DFT results

Calculations on the gas-phase ion-pair formation e⁻ + AlF3(py) → AlF2(py)⁺ + F⁻ + e⁻ (py: pyridine) with ωB97M-V//ωB97X-D3(BJ) (remark: not checked against measurements) yield a thermodynamic threshold (T = 0 K) of 9.31 eV.

Calculations on the gas-phase ion-pair formation e⁻ + SnMe(NMe2) → Sn(NMe2)⁺ + CH3⁻ + e⁻ with ωB97M-V//ωB97X-D3(BJ) (remark: not checked against measurements) yield a thermodynamic threshold (T = 0 K) of 8.73 eV.

Calculations on the gas-phase dissociative electron attachment e⁻ + Si(SiMe3)Cl2 → Si(SiMe3)Cl + Cl⁻ with B2GP-PLYP-D3(BJ)//ωB97X-D3(BJ) (remark: not checked against measurements) yield a thermodynamic threshold (T = 0 K) of 0.25 eV.

With PBE0-D3(BJ)//ωB97X-D3(BJ), we obtain for the gas-phase DEA reaction InCl3(CO) + e⁻ → InCl2(CO)⁻ + Cl (remark: not checked against measurements) a thermodynamic threshold (T = 0 K) of 0.61 eV.

Calculations on electron-impact ion-pair formation from gas-phase CoI(CO) producing CoI⁻ and CO⁺ with r2SCAN-D4//ωB97X-D3(BJ) (remark: not checked against measurements; a ground state's spin is unsure) yield a thermodynamic threshold (T = 0 K) of 14.41 eV.

Calculations on the gas-phase dissociative ionization e⁻ + Mo(iPr)Cl5 → MoCl5 + iPr⁺ + 2 e⁻ with r2SCAN-D4//ωB97X-D3(BJ) (remark: not checked against measurements) yield a thermodynamic threshold (T = 0 K) of 7.87 eV.

With B2GP-PLYP-D3(BJ)//ωB97X-D3(BJ), we obtain for the gas-phase ion-pair formation e⁻ + EtCOOH → CH2C(O)OH⁻ + CH3⁺ + e⁻ (parent molecule: propionic acid) (remark: not checked against measurements) a thermodynamic threshold (T = 0 K) of 11.65 eV.

With ωB97M-V//ωB97X-D3(BJ), we obtain for the BClI + I⁺ + 2e⁻ channel in the electron ionization of gas-phase BClI2 (remark: not checked against measurements) a thermodynamic threshold (T = 0 K) of 13.69 eV.

Calculations on the reaction (CF3)2CO(g) + e⁻ → CF3C(O)CF2⁺(g) + F(g) + 2e⁻ (parent molecule: hexafluoroacetone) with ωB97M-V//ωB97X-D3(BJ) yield a thermodynamic threshold (T = 0 K) of 14.21 eV.

With r2SCAN-D4//ωB97X-D3(BJ), we obtain for the gas-phase dissociative electron attachment e⁻ + GeMe2Et → GeMeEt + CH3⁻ (remark: not checked against measurements) a thermodynamic threshold (T = 0 K) of 2.19 eV.

With CCSD(T)//ωB97X-D3(BJ), we obtain for the gas-phase dissociative electron attachment e⁻ + MeNHNH2 → CH3NHNH + H⁻ (parent molecule: methylhydrazine) (remark: not checked against measurements) a thermodynamic threshold (T = 0 K) of 2.71 eV.

With B2GP-PLYP-D3(BJ)//ωB97X-D3(BJ), we obtain for the capture of a free electron by vapor-phase GaH(NH3) with dissociation to GaH⁻ + NH3 (remark: not checked against measurements) a thermodynamic threshold (T = 0 K) of 0.33 eV.